At the HSE level, the Sc_Ga–Zn_Ga complex in α-gallium nitride (charge 0, spin 1/2, about Cs symmetry, nucleus: Ga with 4 N at 1.93 to 1.96 Å, 1.95 Å from the atom with the most spin, mean of 2 alike) (remark: the isotropic part lacks core polarization) shows a smallest-magnitude principal value of the ⁶⁹Ga hyperfine tensor of -84.7 MHz, an intermediate-magnitude principal value of the ⁶⁹Ga hyperfine tensor of -89.5 MHz and a largest-magnitude principal value of the ⁶⁹Ga hyperfine tensor of -90.1 MHz.